Formula	System	Method	Remark	Result
gaseous MgCl(NHtBu)	name: (tert-butylamido)chloromagnesium	binary-encounter-Bethe (BEB) theory on Hartree-Fock orbitals with an ωB97M-V threshold	not checked against measurements	total electron-impact ionization cross section at the peak 18.5 Å²; incident electron energy at maximum ionization cross section 72 eV
gaseous BCl3(NMe3)	name: trichloro(trimethylamine)boron	binary-encounter-Bethe (BEB) theory on Hartree-Fock orbitals with an ωB97M-V threshold	not checked against measurements	total electron-impact ionization cross section at the peak 20.9 Å²; incident electron energy at maximum ionization cross section 74 eV
gaseous Si(OH)2(OMe)	name: dihydroxo(methoxo)silicon	binary-encounter-Bethe (BEB) theory on Hartree-Fock orbitals with an ωB97M-V threshold	not checked against measurements	total electron-impact ionization cross section at the peak 10.2 Å²; incident electron energy at maximum ionization cross section 87 eV
gaseous Nb(O)Me3	name: trimethyloxoniobium	binary-encounter-Bethe (BEB) theory on Hartree-Fock orbitals with an ωB97M-V threshold	not checked against measurements; Hartree-Fock's electronic state may differ from DFT's	total electron-impact ionization cross section at the peak 14.7 Å²; incident electron energy at maximum ionization cross section 76 eV
gaseous Al(SiH3)3	name: tris(silyl)aluminium	binary-encounter-Bethe (BEB) theory on Hartree-Fock orbitals with an ωB97M-V threshold	not checked against measurements	total electron-impact ionization cross section at the peak 17.3 Å²; incident electron energy at maximum ionization cross section 56 eV
gaseous GeH2(C2H4)	name: (ethylene)dihydridogermanium	binary-encounter-Bethe (BEB) theory on Hartree-Fock orbitals with an ωB97M-V threshold	not checked against measurements	total electron-impact ionization cross section at the peak 10.0 Å²; incident electron energy at maximum ionization cross section 61 eV
gaseous GaMe2Cl	name: chlorodimethylgallium	binary-encounter-Bethe (BEB) theory on Hartree-Fock orbitals with an ωB97M-V threshold	not checked against measurements	total electron-impact ionization cross section at the peak 11.9 Å²; incident electron energy at maximum ionization cross section 73 eV
gaseous Ir(acac)3	name: tris(acetylacetonato)iridium	binary-encounter-Bethe (BEB) theory on Hartree-Fock orbitals with an ωB97M-V threshold	not checked against measurements; Hartree-Fock's electronic state may differ from DFT's	total electron-impact ionization cross section at the peak 48.3 Å²; incident electron energy at maximum ionization cross section 82 eV
gaseous WO(NH2)2	name: diamidooxotungsten	binary-encounter-Bethe (BEB) theory on Hartree-Fock orbitals with an ωB97M-V threshold	not checked against measurements; Hartree-Fock's electronic state may differ from DFT's	total electron-impact ionization cross section at the peak 11.4 Å²; incident electron energy at maximum ionization cross section 78 eV
gaseous TaOCl2	name: dichlorooxotantalum	binary-encounter-Bethe (BEB) theory on Hartree-Fock orbitals with an ωB97M-V threshold	not checked against measurements; Hartree-Fock's electronic state may differ from DFT's	total electron-impact ionization cross section at the peak 10.9 Å²; incident electron energy at maximum ionization cross section 78 eV
gaseous IrCl	name: iridium monochloride	binary-encounter-Bethe (BEB) theory on Hartree-Fock orbitals with an ωB97M-V threshold	not checked against measurements; its ionization threshold is unsure; Hartree-Fock's electronic state may differ from DFT's	total electron-impact ionization cross section at the peak 9.43 Å²; incident electron energy at maximum ionization cross section 70 eV
gaseous [MgF2]2	name: magnesium difluoride dimer	binary-encounter-Bethe (BEB) theory on Hartree-Fock orbitals with an ωB97M-V threshold	not checked against measurements; its ionization threshold is unsure	total electron-impact ionization cross section at the peak 7.92 Å²; incident electron energy at maximum ionization cross section 107 eV
gaseous InCpMe2	name: (cyclopentadienyl)dimethylindium	binary-encounter-Bethe (BEB) theory on Hartree-Fock orbitals with an ωB97M-V threshold	not checked against measurements	total electron-impact ionization cross section at the peak 21.4 Å²; incident electron energy at maximum ionization cross section 72 eV
gaseous TaCl4(OSiH3)	name: tetrachloro(siloxo)tantalum	binary-encounter-Bethe (BEB) theory on Hartree-Fock orbitals with an ωB97M-V threshold	not checked against measurements; Hartree-Fock's electronic state may differ from DFT's	total electron-impact ionization cross section at the peak 20.3 Å²; incident electron energy at maximum ionization cross section 74 eV
gaseous Zr(NH2)2(NMe2)2	name: diamidobis(dimethylamido)zirconium	binary-encounter-Bethe (BEB) theory on Hartree-Fock orbitals with an ωB97M-V threshold	not checked against measurements; Hartree-Fock's electronic state may differ from DFT's	total electron-impact ionization cross section at the peak 25.1 Å²; incident electron energy at maximum ionization cross section 76 eV
gaseous ScCp	name: (cyclopentadienyl)scandium	binary-encounter-Bethe (BEB) theory on Hartree-Fock orbitals with an ωB97M-V threshold	not checked against measurements; Hartree-Fock's electronic state may differ from DFT's	total electron-impact ionization cross section at the peak 15.6 Å²; incident electron energy at maximum ionization cross section 64 eV
gaseous MoH4	name: molybdenum tetrahydride	binary-encounter-Bethe (BEB) theory on Hartree-Fock orbitals with an ωB97M-V threshold	not checked against measurements; Hartree-Fock's electronic state may differ from DFT's	total electron-impact ionization cross section at the peak 7.15 Å²; incident electron energy at maximum ionization cross section 66 eV
gaseous Pt(C2H4)(CO)3	name: tricarbonyl(ethylene)platinum	binary-encounter-Bethe (BEB) theory on Hartree-Fock orbitals with an ωB97M-V threshold	not checked against measurements; Hartree-Fock's electronic state may differ from DFT's	total electron-impact ionization cross section at the peak 18.2 Å²; incident electron energy at maximum ionization cross section 86 eV
gaseous Si(OMe)3(OCH2CF3)	name: trimethoxy(2,2,2-trifluoroethoxy)silane	binary-encounter-Bethe (BEB) theory on Hartree-Fock orbitals with an ωB97M-V threshold	not checked against measurements	total electron-impact ionization cross section at the peak 22.0 Å²; incident electron energy at maximum ionization cross section 96 eV
gaseous BH(OH2)	name: aquahydridoboron	binary-encounter-Bethe (BEB) theory on Hartree-Fock orbitals with an ωB97M-V threshold	not checked against measurements; a structure keeps a stray imaginary mode	total electron-impact ionization cross section at the peak 5.76 Å²; incident electron energy at maximum ionization cross section 62 eV
gaseous NHCl	name: chlorohydridonitrogen	binary-encounter-Bethe (BEB) theory on Hartree-Fock orbitals with an ωB97M-V threshold	not checked against measurements	total electron-impact ionization cross section at the peak 5.08 Å²; incident electron energy at maximum ionization cross section 78 eV
gaseous NbO(NH2)3	name: triamidooxoniobium	binary-encounter-Bethe (BEB) theory on Hartree-Fock orbitals with an ωB97M-V threshold	not checked against measurements; Hartree-Fock's electronic state may differ from DFT's; a structure keeps a stray imaginary mode	total electron-impact ionization cross section at the peak 13.0 Å²; incident electron energy at maximum ionization cross section 83 eV
gaseous WO2Br2	name: dibromodioxotungsten	binary-encounter-Bethe (BEB) theory on Hartree-Fock orbitals with an ωB97M-V threshold	not checked against measurements; Hartree-Fock's electronic state may differ from DFT's	total electron-impact ionization cross section at the peak 12.8 Å²; incident electron energy at maximum ionization cross section 79 eV
gaseous AlCl	name: aluminium monochloride	binary-encounter-Bethe (BEB) theory on Hartree-Fock orbitals with an ωB97M-V threshold	not checked against measurements	total electron-impact ionization cross section at the peak 6.76 Å²; incident electron energy at maximum ionization cross section 56 eV
gaseous Zr(NHMe)(OMe)3	name: trimethoxo(methylamido)zirconium	binary-encounter-Bethe (BEB) theory on Hartree-Fock orbitals with an ωB97M-V threshold	not checked against measurements; Hartree-Fock's electronic state may differ from DFT's	total electron-impact ionization cross section at the peak 22.1 Å²; incident electron energy at maximum ionization cross section 83 eV
gaseous CrOF3	name: trifluorooxochromium	binary-encounter-Bethe (BEB) theory on Hartree-Fock orbitals with an ωB97M-V threshold	not checked against measurements; its ionization threshold is unsure; Hartree-Fock's electronic state may differ from DFT's	total electron-impact ionization cross section at the peak 6.43 Å²; incident electron energy at maximum ionization cross section 128 eV
gaseous PtMe2	name: dimethylplatinum	binary-encounter-Bethe (BEB) theory on Hartree-Fock orbitals with an ωB97M-V threshold	not checked against measurements; Hartree-Fock's electronic state may differ from DFT's	total electron-impact ionization cross section at the peak 12.9 Å²; incident electron energy at maximum ionization cross section 73 eV
gaseous RhO(OH)	name: hydroxooxorhodium	binary-encounter-Bethe (BEB) theory on Hartree-Fock orbitals with an ωB97M-V threshold	not checked against measurements; Hartree-Fock's electronic state may differ from DFT's	total electron-impact ionization cross section at the peak 7.80 Å²; incident electron energy at maximum ionization cross section 94 eV
gaseous CH2(SiMe3)2	name: bis(trimethylsilyl)methane	binary-encounter-Bethe (BEB) theory on Hartree-Fock orbitals with an ωB97M-V threshold	-	total electron-impact ionization cross section at the peak 26.4 Å²
gaseous BMe(NEt2)	name: (diethylamido)(methyl)boron	binary-encounter-Bethe (BEB) theory on Hartree-Fock orbitals with an ωB97M-V threshold	not checked against measurements	total electron-impact ionization cross section at the peak 17.7 Å²; incident electron energy at maximum ionization cross section 74 eV
gaseous HfCl4	name: hafnium tetrachloride	binary-encounter-Bethe (BEB) theory on Hartree-Fock orbitals with an ωB97M-V threshold	not checked against measurements; Hartree-Fock's electronic state may differ from DFT's	total electron-impact ionization cross section at the peak 15.4 Å²; incident electron energy at maximum ionization cross section 72 eV
gaseous Al(OMe)2	name: dimethoxoaluminium	binary-encounter-Bethe (BEB) theory on Hartree-Fock orbitals with an ωB97M-V threshold	not checked against measurements	total electron-impact ionization cross section at the peak 11.3 Å²; incident electron energy at maximum ionization cross section 78 eV